DFT results

formula  space group  system  method  result
ZnGeO3 (zinc metagermanate)  Cm  constrained to the ZnSnO3 lattice  GGA-PBE  mean distance to the closest neighbouring atom 1.897 Å; average distance from the Ge site to the atoms in its nearest-neighbour shell 2.009 Å
PbS  Pnma  on the lattice of SnS  rVV10  mean distance to the closest neighbouring atom 2.880 Å; average nearest-neighbor distance at the 3-coordinate Pb site 2.921 Å
BaTiO3  Pm-3m  on the lattice of BaTaO3  GGA-PBEsol  mean distance to the closest neighbouring atom 2.205 Å; average nearest-neighbor distance at the 6-coordinate Ti site 2.036 Å
Hf2MoN4Zr  P3m1  [1-100], [0001] shear strain component = +2.4%  GGA-PBEsol  mean distance to the closest neighbouring atom 2.215 Å; shortest Zr–X distance (X in the first shell) 2.296 Å; longest Zr bond length in the first coordination shell 2.363 Å
CoIn2Ni  P4/mmm  +2% biaxial strain parallel to (100), zero out-of-plane strain  DFT-LDA  mean distance to the closest neighbouring atom 2.680 Å; shortest Co–X distance (X in the first shell) 2.676 Å; longest Co bond length in the first coordination shell 2.676 Å
Ruddlesden–Popper Li2O7SrTa2  I4/mmm  +3% axial strain along [001] at fixed cross-section  GGA-PBE  mean distance to the closest neighbouring atom 2.064 Å; shortest O–X distance (X in the first shell) 1.906 Å; longest O bond length in the first coordination shell 2.138 Å
ZrSiO4 (zirconium orthosilicate)  Pnc2  constrained to the ZrTiO4 lattice  GGA-PBEsol  mean distance to the closest neighbouring atom 1.776 Å; average nearest-neighbor distance at the 4-coordinate Si site 1.721 Å
AuMn  Pm-3m  constrained to the MnZn lattice  GGA-PBEsol  mean distance to the closest neighbouring atom 2.547 Å; average nearest-neighbor distance at the 8-coordinate Au site 2.547 Å
Al5As3InN3  P3m1  constrained to the InAl5N3P3 lattice  GGA-PBE  mean distance to the closest neighbouring atom 2.081 Å; average nearest-neighbor distance at the 4-coordinate As site 2.386 Å
Zn2STe  R3m  +2.25% uniaxial strain along [0001], other dimensions held  GGA-PBE  mean distance to the closest neighbouring atom 2.458 Å; shortest Zn–X distance (X in the first shell) 2.373 Å; longest Zn bond length in the first coordination shell 2.698 Å
ordered Ba0.5Sr0.5HfO3  Amm2  constrained to the BaSrRu2O6 lattice  GGA-PBEsol  mean distance to the closest neighbouring atom 2.125 Å; average nearest-neighbor distance at the 6-coordinate Hf site 2.060 Å
ordered Ge0.5Sn0.5I2  -  two-dimensional structure, under an in-plane biaxial strain of -1.5%  GGA-PBE  mean distance to the closest neighbouring atom 3.069 Å; thickness between the outermost atoms 3.725 Å; shortest Ge–X distance (X in the first shell) 3.044 Å; longest Ge bond length in the first coordination shell 3.046 Å